Calculated properties

We ran DFT (LDA) on rhombohedral ordered AlP0.25As0.5Sb0.25 (R3m) (uniaxial strain ε = +1% along [0001]) and found that its calculated direct band gap is 0.591 eV.
When wurtzite Si0.5Ge0.5 is calculated with DFT-r2SCAN, the calculated direct band gap is 0.777 eV.